Calculated properties

r2SCAN+rVV10 run on Ga3AsTeSe2 (space group Cm) finished: bulk modulus = 46 GPa
r²SCAN run on orthorhombic Co₄₇Ga₁₆Sb (space group Fmm2, orthorhombic) finished: bulk modulus = 178 GPa
r²SCAN run on trigonal HfZrO (space group P3̄1m, trigonal) finished: bulk modulus = 177 GPa
r2SCAN+U+rVV10 run on Ba16CaMn7I48 (space group P-1) finished: bulk modulus = 21 GPa
r²SCAN run on Sr2ZnGe2O7 (space group P-421m) finished: bulk modulus = 87 GPa
r²SCAN run on hexagonal TmFe₄B (space group P6/mmm, hexagonal) finished: bulk modulus = 158 GPa
r2SCAN+rVV10 run on hexagonal CaIn₂Sb₂ (space group P6₃/mmc, hexagonal) finished: bulk modulus = 44 GPa
r²SCAN run on monoclinic BaSnO₂ (space group P2₁/c, monoclinic) finished: bulk modulus = 52 GPa